Calculated properties

| Compound | System | Method | Remark | Result |
|---|---|---|---|---|
| TiN(001)/a-SiO₂/TiN(001) stack with 1.7 extra O atoms per nm² | O atom (bonded to 2 Si at 1.64 to 1.75 Å and 1 Ti at 2.18 Å; 3.3 Å from the defect's centre; 2.1 Å into the amorphous SiO2 from the electrode's outer plane) at F on O's site (2.0 Å into the amorphous SiO2 from the electrode's outer plane) in a stack | r2SCAN ΔSCF | atoms' shifts narrowly missed their lab check; one small model of the interface; the shift's zero is unsure by a few tenths of an eV | core-level O 1s binding-energy shift (relative to the mean line 3 to 5.5 Å from the metal in the amorphous SiO2 without the defect) -0.03 eV |
| a-HfO₂ on a-In₃GaZn₂O₈ | O atom (bonded to 3 Hf at 2.04 to 2.12 Å; 1.3 Å from the defect's centre; 5.4 Å into the amorphous HfO2 from the interface) at an O vacancy (charge +2; 5.5 Å into the amorphous HfO2 from the interface) in a stack | HSE06 ΔSCF | atoms' shifts narrowly missed their lab check; one small model of the interface; includes a wider rearrangement of the stack; atoms move off their sites | core-level O 1s binding-energy shift (relative to the same atom without the defect) 1.11 eV |
| bare Rh(111) slab | O atom (in C4CrO4; bonded to C, and to Rh of the surface; one of 2 alike) of reacted Cr(CO)6 (split into C4CrO4 (on Rh) and 2 × CO (on Rh)), surface coverage 1.01 nm⁻² | RPBE ΔSCF on r2SCAN+rVV10 geometries | not checked against measurements; other products may be lower | core-level O 1s binding-energy shift (relative to O bonded to C in gaseous Cr(CO)6, after adding the adsorbate-free surface's work function) -3.71 eV |
| bare Pt(111) slab | O atom (in OH; bonded to H, and to 2 Pt of the surface; donating an H bond to O) of reacted H2O2 (split into 2 × OH (on Pt)), surface coverage 0.94 nm⁻² | PBEsol ΔSCF on r2SCAN+rVV10 geometries | not checked against measurements; other products may be lower | core-level O 1s binding-energy shift (relative to O bonded to H and O in gaseous H2O2, after adding the adsorbate-free surface's work function) -5.07 eV |
| hydroxylated hexagonal La₂O₃(0001) (10.0 OH/nm²) | surface O atom (bonded to H and 2 La, and to Ti of the adsorbate; 0.1 Å above the adsorbate-free surface's top heavy atom) beside the adsorbed product of the step O-H* + Ti(NMe2)4 → O-Ti(NMe2)3* + HNMe2, surface coverage 0.83 nm⁻² | r2SCAN ΔSCF on r2SCAN+rVV10 geometries | its lab check passed, but had no case like this; one of several forms of this termination; the surface is metastable, as it has a lower form; the substrate's O line converged slowly; the product may have lower forms; a little less sure, as it converged slowly | core-level O 1s binding-energy shift (relative to the substrate's own line) 2.47 eV; final-state (screening) part of the O 1s shift (relative to the substrate's own line) 1.14 eV |
| a-HfO₂ on a-In₂O₃ | O atom (bonded to 3 In at 2.02 to 2.05 Å; 3.1 Å from the defect's centre; 3.0 Å into the amorphous In2O3 from the interface) at an In vacancy with added 3 H (charge +2; 3.5 Å into the amorphous In2O3 from the interface) in a stack | HSE06 ΔSCF | atoms' shifts narrowly missed their lab check; one small model of the interface; includes a wider rearrangement of the stack | core-level O 1s binding-energy shift (relative to the same atom without the defect) -0.23 eV |
| W(001)/orthorhombic Hf₀.₅Zr₀.₅O₂/W(001) stack with 6.0 extra O atoms per nm² | O atom (bonded to 1 W at 1.94 Å and 2 Zr at 2.13 to 2.18 Å; 3.2 Å from the defect's centre; 2.0 Å into the orthorhombic Hf0.5Zr0.5O2 from the electrode's outer plane that the polarization points towards) at interstitial N (in the electrode's outer plane that the polarization points towards) in a stack | r2SCAN ΔSCF | atoms' shifts narrowly missed their lab check; one small model of the interface; the stack has a lower, rebuilt form; atoms move off their sites; the shift's zero is unsure by a few tenths of an eV | core-level O 1s binding-energy shift (relative to the mean line 3 to 5.5 Å from the metal in the orthorhombic Hf0.5Zr0.5O2 without the defect) 0.12 eV |
| amorphous gallium-zinc oxide (2:1 Ga:Zn) | O atom (neighbours Ga at 1.83 Å (which has 3 O), Ga at 1.98 Å (5 O), Ga at 2.07 Å (5 O); 2.87 Å from the defect) at an O vacancy (charge 0; the missing O was bonded to 2 Ga and 1 Zn; nearest metals Ga at 1.5 Å, Ga at 1.6 Å, Zn at 1.6 Å, Zn at 3.7 Å and Ga at 3.8 Å) | LAK ΔSCF on r2SCAN geometries | not checked against measurements; a learned potential made the glass | core-level O 1s binding-energy shift (relative to its element's mean in the defect-free film) -0.76 eV |
| hydroxylated m-HfO₂(001) slab with 7.6 bridge-bonded OH per nm² of surface | O atom (bonded to C, and to 2 Hf of the surface; accepting an H bond from O) of intact adsorbed CO2, surface coverage 0.95 nm⁻² | PBEsol ΔSCF on r2SCAN+rVV10 geometries | not checked against measurements; a bond of the surface opens | core-level O 1s binding-energy shift (relative to O bonded to C in gaseous CO2) -4.56 eV |
| In-Ga-Zn oxide (amorphous, 2:3:1 metal atomic ratio) | O atom (neighbours Ga at 1.84 Å (which has 4 O), In at 2.10 Å (5 O), In at 2.18 Å (6 O)), defect-free, melt-quenched sample 8 | HSE06 ΔSCF on r2SCAN geometries | not checked against measurements; a learned potential made the glass | core-level O 1s binding-energy shift (relative to its element's mean in the defect-free film) -0.49 eV |
| HfO₂/SiO₂/(001) Si heterostructure | O atom (bonded to 3 Hf at 2.04 to 2.10 Å; 2.5 Å from the defect's centre; 3.3 Å into the amorphous HfO2 from the SiO2/HfO2 interface nearest the channel's upper face) at an O vacancy (charge 0; 1.1 Å into the amorphous HfO2 from the SiO2/HfO2 interface nearest the channel's upper face) in a stack | r2SCAN ΔSCF on HSE06 geometries | atoms' shifts narrowly missed their lab check; one small model of the interface; a final state kept from drawing electrons into an empty level | core-level O 1s binding-energy shift (relative to the same atom without the defect) 0.03 eV |
| rhombohedral lanthanum aluminate | hafnium atom occupying an aluminum lattice site adjacent to a strontium atom occupying a lanthanum lattice site (Hf_{Al}–Sr_{La}), charge 0, atom: O with 1 Al at 1.85 Å, 1 Hf at 2.01 Å, 3 La at 2.53 to 2.99 Å and 1 Sr at 2.79 Å, 2.0 Å from the defect | HSE06 ΔSCF on r2SCAN geometries | such values missed their lab check | core-level O 1s binding-energy shift (relative to the perfect crystal) 0.29 eV |
| (0001) Al₀.₂₅Ga₀.₇₅N capped with Al₂O₃ | O atom (bonded to 4 Al at 1.88 to 2.17 Å; 2.4 Å from the defect's centre; 3.2 Å into the amorphous Al2O3 from the interface at the N face (000-1) of Al0.25Ga0.75N) at an O vacancy (charge 0; 1.7 Å into the amorphous Al2O3 from the interface at the N face (000-1) of Al0.25Ga0.75N) in a stack | r2SCAN ΔSCF on HSE06 geometries | atoms' shifts narrowly missed their lab check; one small model of the interface; the glass has partly ordered; atoms move off their sites; a bond of the stack has broken | core-level O 1s binding-energy shift (relative to the same atom without the defect) 0.72 eV |
| amorphous HfO₂ on single-layer MoS₂ | O atom (bonded to 3 Hf at 1.97 to 2.20 Å; 2.1 Å from the defect's centre; 3.3 Å into the amorphous HfO2 from the interface) at an O vacancy (charge 0; 4.2 Å into the amorphous HfO2 from the interface) in a stack | PBEsol ΔSCF on HSE06+D3(BJ) geometries | atoms' shifts narrowly missed their lab check; one small model of the interface | core-level O 1s binding-energy shift (relative to the same atom without the defect) 0.37 eV; initial-state part of the O 1s shift (relative to the same atom without the defect) 0.48 eV; final-state (screening) part of the O 1s shift (relative to the same atom without the defect) -0.11 eV |
| amorphous HfO₂ on single-layer WSe₂ | O atom (bonded to 4 Hf at 2.07 to 2.44 Å; 5.1 Å from the defect's centre; 3.0 Å into the amorphous HfO2 from the interface) at an O vacancy (charge 0; 6.4 Å into the amorphous HfO2 from the interface) in a stack | HSE06 ΔSCF on HSE06+D3(BJ) geometries | atoms' shifts narrowly missed their lab check; one small model of the interface | core-level O 1s binding-energy shift (relative to the same atom without the defect) -0.04 eV |
| layer of (100)-oriented o-Hf₀.₅Zr₀.₅O₂ with an amorphous SiO₂ underlayer | O atom (bonded to 1 Si at 1.62 Å, 1 Hf at 2.14 Å and 1 Zr at 2.22 Å; 2.6 Å from the defect's centre; at the interface) at an O vacancy with added N (charge -1; 0.3 Å into the orthorhombic Hf0.5Zr0.5O2 from the interface) in a stack | r2SCAN ΔSCF on HSE06 geometries | atoms' shifts narrowly missed their lab check; one small model of the interface; the alloy is an ordered stand-in | core-level O 1s binding-energy shift (relative to the same atom without the defect) -0.33 eV |